Simulation summary

Within transition-state theory on ωB97M-V//r2SCAN+rVV10, MoCl5 adsorbed on hydroxylated m-ZrO2(-111) with 4.5 bridging OH/nm² (in-plane cell area 1.33 nm²) (remark: not checked against measurements; includes a rearrangement of the surface) is found to have an Arrhenius activation energy Ea,des for desorption of the intact molecule, T = 250 °C of 3.52 eV, a log10 of the molecular desorption rate constant in s⁻¹ at 150 °C of -24.1, a log10 of the molecular desorption rate constant in s⁻¹ at 250 °C of -16.1, a log10 of the molecular desorption rate constant in s⁻¹ at 350 °C of -10.6 and a log10 of the molecular desorption rate constant in s⁻¹ at 450 °C of -6.7.

Within transition-state theory on HSE06-D3(BJ)//r2SCAN+rVV10, tetrakis(dimethylamido)hafnium adsorbed on a full inhibitor layer of acetylacetone (enol) (bound by Hacac + OH* → C5H7O2* + H2O; 3.1 per nm²) on a-Ta2O5 with a surface OH coverage of 4.7 per nm² (in-plane cell area 1.27 nm²) (remark: not checked against measurements; one patch of a glass that a learned potential made; the slab has a lower form; with estimated vibrations) is found to have an Arrhenius activation energy Ea,des for desorption of the intact molecule, T = 250 °C of 0.78 eV, a log10 of the molecular desorption rate constant in s⁻¹ at 150 °C of 9.8, a log10 of the molecular desorption rate constant in s⁻¹ at 250 °C of 11.6 and a log10 of the molecular desorption rate constant in s⁻¹ at 350 °C of 12.8.

Bis(dimethylamino)dimethylsilane adsorbed on amorphous TiO2 with 4.1 OH per nm² (1.46 nm² cell) was studied in transition-state theory on optB88-vdW//r2SCAN+rVV10 (remark: not checked against measurements; one patch of a glass that a learned potential made), where its Arrhenius activation energy Ea,des for desorption of the intact molecule, T = 250 °C equals 1.25 eV, its log10 of the molecular desorption rate constant in s⁻¹ at 150 °C equals 5.7, its log10 of the molecular desorption rate constant in s⁻¹ at 250 °C equals 8.6, its log10 of the molecular desorption rate constant in s⁻¹ at 350 °C equals 10.5 and its log10 of the molecular desorption rate constant in s⁻¹ at 450 °C equals 11.9.

Within transition-state theory on rev-vdW-DF2//r2SCAN+rVV10, MoCl5 adsorbed on a full inhibitor layer of aniline (bound by aniline + OH* → C6H6N* + H2O; 4.2 per nm²) on a-HfO2 with a surface OH coverage of 6.7 per nm² (in-plane cell area 1.19 nm²) (remark: not checked against measurements; one patch of a glass that a learned potential made; the adsorbed precursor is ionized, so this holds only at about one per cell; with estimated vibrations) is found to have an Arrhenius activation energy Ea,des for desorption of the intact molecule, T = 400 °C of 0.61 eV, a log10 of the molecular desorption rate constant in s⁻¹ at 250 °C of 10.6, a log10 of the molecular desorption rate constant in s⁻¹ at 400 °C of 12.0 and a log10 of the molecular desorption rate constant in s⁻¹ at 550 °C of 12.8.

Within transition-state theory on optB88-vdW//r2SCAN+rVV10, Mo(CO)6 adsorbed on amorphous Si2N2O (1.7 NH2/nm², 3.4 OH/nm², 3.4 NH/nm²) (in-plane cell area 1.18 nm²) (remark: not checked against measurements; one patch of a glass that a learned potential made; the slab has a lower form) is found to have an Arrhenius activation energy Ea,des for desorption of the intact molecule, T = 250 °C of 0.63 eV, a log10 of the molecular desorption rate constant in s⁻¹ at 150 °C of 9.4, a log10 of the molecular desorption rate constant in s⁻¹ at 250 °C of 10.8, a log10 of the molecular desorption rate constant in s⁻¹ at 350 °C of 11.8 and a log10 of the molecular desorption rate constant in s⁻¹ at 450 °C of 12.5.

Within transition-state theory on optB88-vdW//r2SCAN+rVV10, WF6 adsorbed on a full inhibitor layer of acetic acid (bound by AcOH → C2H3O2* + ½ H2; 5.6 per nm²) on clean TiN (100) facet (in-plane cell area 1.78 nm²) (remark: not checked against measurements; its electronic state is in doubt; the adsorbed precursor is ionized, so this holds only at about one per cell; with estimated vibrations) is found to have an Arrhenius activation energy Ea,des for desorption of the intact molecule, T = 400 °C of 0.88 eV, a log10 of the molecular desorption rate constant in s⁻¹ at 250 °C of 7.0, a log10 of the molecular desorption rate constant in s⁻¹ at 400 °C of 8.9 and a log10 of the molecular desorption rate constant in s⁻¹ at 550 °C of 10.1.

Within transition-state theory on rev-vdW-DF2//r2SCAN+rVV10, MoF6 adsorbed on a full inhibitor layer of pyridine (bound by pyridine → C5H4N* + ½ H2; 4.7 per nm²) on clean W(110) (in-plane cell area 1.48 nm²) (remark: not checked against measurements; each molecule is taken to wait as the bound ion; the adsorbed precursor is ionized, so this holds only at about one per cell; with estimated vibrations) is found to have an Arrhenius activation energy Ea,des for desorption of the intact molecule, T = 400 °C of 1.62 eV, a log10 of the molecular desorption rate constant in s⁻¹ at 250 °C of -0.3, a log10 of the molecular desorption rate constant in s⁻¹ at 400 °C of 3.2 and a log10 of the molecular desorption rate constant in s⁻¹ at 550 °C of 5.4.

Tricarbonyl(trimethylenemethane)ruthenium adsorbed on a full inhibitor layer of pyridine (bound by pyridine → C5H4N* + H*; 3.8 per nm²) on clean C54-TiSi2(001) surface (in-plane cell area 1.57 nm²) was studied in transition-state theory on optB88-vdW//r2SCAN+rVV10 (remark: not checked against measurements; the slab has a lower form; with estimated vibrations), where its Arrhenius activation energy Ea,des for desorption of the intact molecule, T = 250 °C equals 0.70 eV, its log10 of the molecular desorption rate constant in s⁻¹ at 150 °C equals 9.2, its log10 of the molecular desorption rate constant in s⁻¹ at 250 °C equals 10.8 and its log10 of the molecular desorption rate constant in s⁻¹ at 350 °C equals 11.9.